Calculated properties

- CuClF4 (P2/c): hybrid DFT (HSE06) calculated band gap 1.5 eV
- Ca₅Si₂N₆ (C2/c): DFT (r2SCAN) mean Bader basin volume (Ca) 12.9 Å³, mean Bader basin volume (Si) 3.5 Å³, mean Bader basin volume (N) 18.8 Å³
- K₂PtS₁₅ (Cc): r²SCAN with spin–orbit coupling valence spin splitting 14 meV, valence spin splitting coefficient α 0.16 eV Å, conduction spin splitting 6 meV, conduction spin splitting coefficient α 0.09 eV Å
- TaNb₂O₇F (Cmmm): DFT (r2SCAN) quadrupole coupling size (Nb) 121 MHz, highest NQR line (Nb) 19.0 MHz, field gradient Vzz (F) 13.7 ×10²¹ V/m², field gradient's asymmetry (F) 0.08
- Fe-langasite Sr₃Fe₃SbSi₂O₁₄: r²SCAN+U Curie Weiss temperature -95 K
- C₂₂H₃₀MnN₁₂O₈ (P-1): r²SCAN+rVV10 mean electron effective mass 25.00 m_e
- Li₃Ni₂RuO₆ (C2/m): r²SCAN+U calculated band gap 1.0 eV
- BaAgAsSe₃ (C2/m): r²SCAN+rVV10 density 5.53 g/cm³
- W₂RhIr₂B₅ (Imm2): DFT (r2SCAN) states at Fermi level with spin-orbit coupling 0.30 per eV per atom, cohesive energy with spin-orbit coupling 6.78 eV/atom
- Rb₆AgCl₅ (C2/m): r²SCAN+rVV10 mean electron effective mass 1.20 m_e
- Ni₄Cu (I4/m): DFT (r2SCAN) quadrupole coupling size (Cu) 1.50 MHz, highest NQR line (Cu) 0.751 MHz
- UFe₂Ni (P4/mmm): DFT (r2SCAN) electrons per atom (filled shells, U 6d) 3.6, band centre from the Fermi level (filled shells, U 6d) -3.37 eV, electrons per atom (filled shells, U 5f) 3.0, band centre from the Fermi level (filled shells, U 5f) -1.40 eV, electrons per atom (filled shells, Fe 3d) 6.8, band centre from the Fermi level (filled shells, Fe 3d) -2.31 eV